1. HfSi2O6 [C222]: PBEsol CBM effective mass 0.57 m0
2. SnGeSe2 [Pmc21]: LDA (remark: doubtful: the k-points may have missed a band edge, or a crossing of bands) CBM effective mass 0.25 m0
3. Sn3SiO8 [R-3], +2% uniaxial strain along [11-20]: mBJ CBM effective mass 0.25 m0
4. K3Cu3As2 [R-3m], +3% biaxial strain in the (0001) plane: GLLB-SC CBM effective mass 0.52 m0
5. Al3P2As [P3m1]: PBE CBM effective mass 0.33 m0
6. K3NaLi4S4 [P-43m]: PBE CBM effective mass 0.36 m0
7. Zn2SnSiO6 [R3]: PW91 CBM effective mass 0.27 m0
8. lithium formate monohydrate (LiCH3O3): optB88-vdW CBM effective mass 3.08 m0
9. GeCrTe3, freestanding sheet, +1.2% biaxial strain in its plane: LDA CBM effective mass 0.71 m0
10. MgCdZn2O4 [P3m1], +2.25% uniaxial strain along [11-20]: TPSS CBM effective mass 0.16 m0
11. YScAl2O6 [I-42m]: PBEsol CBM effective mass 1.04 m0
12. ordered InSe0.75S0.25 [P3m1]: PBEsol+D3 (remark: doubtful: the gap is so narrow that the bands may be inverted) CBM effective mass 0.06 m0
13. Ga2Al3Sb2As3 [Cm]: PBE CBM effective mass 0.25 m0
14. TiWO5 [Pmc21]: PBEsol CBM effective mass 0.98 m0
15. TiSiO4 [I4_1md], +1.5% biaxial strain in the (100) plane: PBEsol CBM effective mass 1.98 m0
16. M'-YTaO4 [P2/c], -1.6% biaxial strain in the (001) plane: PBE CBM effective mass 1.86 m0
17. SrCaHf2O6 [Imm2]: LDA CBM effective mass 0.64 m0
18. Cs2Pb2Cl3Br3 [Cm], +1.6% biaxial strain in the (100) plane, other dimensions held: PBEsol CBM effective mass 0.26 m0
19. ordered In0.5Al1.5O3 [Pm]: rSCAN CBM effective mass 0.36 m0
20. Mg4SnGeSi2N8 [P1]: PBEsol CBM effective mass 0.29 m0
21. ordered RuGe0.25Si0.75 [R3]: PBE (remark: doubtful: the gap is so narrow that the bands may be inverted) CBM effective mass 1.02 m0
22. In2GaAl2P5 [Cm], -3% biaxial strain in the (001) plane, other dimensions held: AM05 CBM effective mass 0.33 m0
23. HfZr2TiSe8 [P-4m2]: PBEsol+U CBM effective mass 0.50 m0
24. Cd3HgZn2Se6 [Cm], on the lattice of Cd3HgZn2S6: LAK CBM effective mass 0.14 m0
25. Ba2ZrTiO6 [P4/mmm]: PBE (remark: doubtful) CBM effective mass 0.67 m0
26. cotunnite HfO2 [Pnma], at 3 GPa: PBEsol CBM effective mass 0.84 m0
27. Ge5SiN8 [R-3m]: r2SCAN CBM effective mass 0.40 m0
28. β-Ge3N4 [P6_3/m], +2% uniaxial strain along [0001], other dimensions held: PBE CBM effective mass 0.22 m0
29. Zr3TiO8 [C222]: PW91 CBM effective mass 0.83 m0
30. BaPbZr2O6 [Amm2], at 3 GPa: r2SCAN CBM effective mass 0.64 m0
31. Pb2HfZrO6 [R3m], +1% uniaxial strain along [11-20]: PBEsol CBM effective mass 0.35 m0
32. InAl2F9 [P4/mmm], at 1.5 GPa: PBEsol CBM effective mass 0.65 m0